Within r²SCAN, Ga13Tb4 (space group Cmmm) is found to have a density of 7.51 g/cc, an energy relative to competing phases of 56 meV/atom and a D(E_F) of 0.34 per eV per atom.

Within r²SCAN, TiNbCoNiSi2 (space group Pmc21) is found to have a density of 6.66 g/cc, an energy relative to competing phases of 0 meV/atom, a crystal binding energy relative to isolated atoms of 5.75 eV per atom and a D(E_F) of 0.16 per eV per atom.